Simulation summary

We ran r2SCAN+U shifted to the HSE06 gap on Sr₃CoPtO₆ (C2/c) and found that its optical absorption edge at 1 μm⁻¹ (direct transitions only) is 4.34 eV, its calculated absorption threshold measured from the band-gap energy is 0.28 eV, its optical absorption edge at 10 μm⁻¹ (direct transitions only) is 4.82 eV, its α at 589 nm (direct transitions only) is 0.00 per μm and its ideal solar cell efficiency for a 0.5 μm thick absorber with direct absorption only is 0.0 %.
When C₅H₁₃NO (P2₁2₁2₁) is calculated with r2SCAN+rVV10 shifted to the HSE06 gap, the optical absorption edge at 1 μm⁻¹ (direct transitions only) is 7.07 eV, the calculated absorption threshold measured from the band-gap energy is 0.08 eV, the optical absorption edge at 10 μm⁻¹ (direct transitions only) is 7.49 eV, the α at 589 nm (direct transitions only) is 0.00 per μm and the ideal solar cell efficiency for a 0.5 μm thick absorber with direct absorption only is 0.0 %.
When C23H14Br2O (P-1) is calculated with r2SCAN+rVV10 shifted to the HSE06 gap, the optical absorption edge at 1 μm⁻¹ (direct transitions only) is 3.32 eV, the calculated absorption threshold measured from the band-gap energy is 0.03 eV, the optical absorption edge at 10 μm⁻¹ (direct transitions only) is 3.77 eV, the α at 589 nm (direct transitions only) is 0.00 per μm and the ideal solar cell efficiency for a 0.5 μm thick absorber with direct absorption only is 2.1 %.
We ran r2SCAN+rVV10 shifted to the HSE06 gap on C₂H₆BaN₈O₄ (C2/c) and found that its optical absorption edge at 1 μm⁻¹ (direct transitions only) is 5.22 eV, its calculated absorption threshold measured from the band-gap energy is 0.06 eV, its optical absorption edge at 10 μm⁻¹ (direct transitions only) is 5.34 eV, its α at 589 nm (direct transitions only) is 0.00 per μm and its ideal solar cell efficiency for a 0.5 μm thick absorber with direct absorption only is 0.0 %.